DFT results

1. *MoO(NH2)Cl → *MoO(HCl)(NH) on β-Mo2N(001) (Mo/N termination): RPBE//rev-vdW-DF2 activation barrier relative to the adsorbed reactant 2.72 eV